crystal & symmetry & method & result \\
\hline
tetragonal Y$_{6}$AgIn & I4/mmm & r²SCAN & single-crystal elastic constant C11 91.7 GPa; single-crystal elastic constant C12 21.0 GPa; single-crystal elastic constant C13 41.0 GPa; single-crystal elastic constant C33 66.7 GPa; single-crystal elastic constant C44 43.6 GPa; single-crystal elastic constant C66 27.3 GPa \\
monoclinic Bi$_{4}$HgS$_{7}$ & Cm & r2SCAN+rVV10 & mean net atomic charge of Bi from Bader analysis 1.37 e; mean net atomic charge of Hg from Bader analysis 0.60 e; mean net atomic charge of S from Bader analysis -0.87 e \\
triclinic Ag$_{3}$Zn$_{2}$Al$_{2}$ & P-1 & r²SCAN & small-sphere absorption in water over the 400–700 nm range 9.2 μm²/μm³; small-sphere absorption in water over the 700–1350 nm range 2.5 μm²/μm³ \\
KC3O4N5 & P21/c & r2SCAN shifted to the HSE06 gap & refractive index at 589 nm at 29° to the c axis 1.93; RI at 589 nm (along b) 2.17; index of refraction at 589 nm along a principal axis tilted 37° from a 2.42 \\
monoclinic Ba$_{2}$Ca$_{3}$Pt$_{2}$ & C2/m & r²SCAN & single-crystal elastic constant C46 -2.9 GPa \\
orthorhombic LaZnInSe$_{3}$ & Pnma & r2SCAN+rVV10 shifted to the HSE06 gap & a-axis refractive index at 589 nm 3.28; RI at 589 nm (along b) 3.35; refractive index along the c axis at 589 nm 3.33 \\
rhombohedral Mg$_{2}$Co$_{3}$Sb & R-3m & r²SCAN & bulk modulus B$_{0}$ 105 GPa \\
CsZnPS4 & P21/m & r2SCAN+rVV10 shifted to the HSE06 gap & optical absorption edge at 1 μm⁻¹ (direct transitions only) 4.01 eV; theoretical absorption onset relative to the band gap 0.60 eV; optical absorption edge at 10 μm⁻¹ (direct transitions only) 4.88 eV; α$_{dir}$(589 nm) 0.00 per μm; ideal solar cell efficiency η (thickness L = 0.5 μm, direct absorption) 0.2 % \\